Cu$_{2}$SbTe$_{3}$(010) (#9), 14.7 Å thick film | HSE (remark: doubtful: it includes the strain energy of another functional's geometry) | surface energy γ 0.05 J/m2
Li2BeSiTe4 (I-4), B substituting for Be, 1 in 4 | GGA-PBEsol | substitutional energy 2.67 eV
Ca2HFBrCl (I2_12_12_1) | SevenNet-0+D3(BJ) (machine-learned potential) (remark: doubtful: it relaxed to a cell whose proportions differ from the given one's by over 8%) | formation energy per atom -2.42 eV per atom
GeSi$_{2}$ (#6), point defect Ge$_\text{i}^{×}$, silicon-rich, 24 atoms/cell | BLYP (remark: doubtful: it includes the strain energy of another functional's geometry) | formation energy 4.61 eV
Be2Zn3SSe4 (I-4m2), (100) surface, 7.6 Å film | r2SCAN+rVV10 | CBM depth below vacuum 3.13 eV
CoAsS (Pca21), Te substituting for As, 1 in 8 | HSEsol | computed maximum gap around the Fermi energy 0.906 eV | computed electronic gap between occupied and empty levels 0.000 eV | cell spin magnetic moment 1 Bohr magnetons | largest atomic spin magnetic moment 0.376 Bohr magnetons; vs measured: undoped CoAsS (cobaltite, Pca21): band gap 0.75 eV (298 K)
InAl$_{2}$P$_{3}$ (#146), point defect V$_\text{P}^{×}$ (site 3 of 4), 48-atom cell, chemical potentials of the pure elements | r²SCAN | formation energy 4.23 eV
Cu$_{4}$Al(100) (#11), 8.4 Å thick film | HSE | computed band gap 0.00 eV